First-principles data

the intermediate in the aqueous cleavage of the Sn-O bond of SnF3-OSn(OH)3 (a cluster model of SnO2) by HCl, 3 further explicit waters, etchant at 1 mol/L, its parts already together, a path on which the metal first binds the new group; at this point: with the bond whole and a new group other than water on the metal by ωB97M-V/SMD//B3LYP-D4 -> Sn(central)–O(leaving) Wiberg index 0.42, IAO-derived charge of the tin center 1.96 e, IAO charge on the leaving O -0.85 e, new-bond Sn–Cl Wiberg index 0.71
third transition state in the aqueous cleavage of the Sn-O bond of SnF3-OSi(OH)3 (a cluster model of a silicate of Sn) by HF2⁻, 3 further explicit waters, etchant at 1 mol/L, a path on which the metal first binds the new group; at this point: 2 H transfers by ωB97M-V/SMD//B3LYP-D4 -> Sn(central)–O(leaving) Wiberg index 0.40, IAO-derived charge of the tin center 2.13 e, IAO charge on the leaving O -0.92 e
third transition state in the aqueous cleavage of the Sn-O bond of Sn(OH)3-OSi(OH)3 (a cluster model of a silicate of Sn) by HF with H3O⁺, 3 further explicit waters, etchant at 1 mol/L, its parts already together, a path on which the metal first binds the new group; at this point: Sn-O breaks by ωB97M-V/SMD//B3LYP-D4 -> Sn(central)–O(leaving) Wiberg index 0.16
second transition state of Sn-O bond breaking during aqueous etching of SnO2 with H3PO4 (modeled by the Sn(OH)3-OSn(OH)3 cluster), 6 further explicit waters, etchant at 1 mol/L, a path on which the metal first binds the new group; at this point: Sn-O forms and Sn-O breaks by ωB97M-V/SMD//B3LYP-D4 -> Sn(central)–O(leaving) Wiberg index 0.07, IAO-derived charge of the tin center 1.94 e, IAO charge on the leaving O -0.93 e, Wiberg bond order of the Sn–O bond being formed 0.25
SnO2 cluster model Sn(OH)3-OSn(OH)3 in the intermediate state of its Sn–O bond-breaking reaction with F⁻ in water, 4 further explicit waters, etchant at 1 mol/L, a path on which the metal first binds the new group; at this point: with the bond whole and a new group other than water on the metal by ωB97M-V/SMD//B3LYP-D4 -> Sn(central)–O(leaving) Wiberg index 0.42, IAO-derived charge of the tin center 1.98 e, IAO charge on the leaving O -0.85 e, new-bond Sn–F Wiberg index 0.41
first intermediate on the reaction path for Sn–O cleavage by HF2⁻(aq) in SnO2 modeled as the Sn(OH)3-OSn(OH)3 cluster, 4 further explicit waters, etchant at 1 mol/L, a path on which the metal first binds the new group; at this point: with the bond whole and a new group other than water on the metal by ωB97M-V/SMD//B3LYP-D4 -> Sn(central)–O(leaving) Wiberg index 0.40, IAO-derived charge of the tin center 1.98 e, IAO charge on the leaving O -0.86 e, new-bond Sn–F Wiberg index 0.45
second transition state in the aqueous cleavage of the Sn-O bond of Sn(CH3)(OH)2-OSn(OH)2CH3 (a cluster model of a tin-oxo resist) by H2O2 (keeping its O-O bond), 3 further explicit waters, etchant at 1 mol/L, a path on which the metal first binds the new group; at this point: H transfer by ωB97M-V/SMD//B3LYP-D4 -> Sn(central)–O(leaving) Wiberg index 0.52, IAO-derived charge of the tin center 1.84 e, IAO charge on the leaving O -0.85 e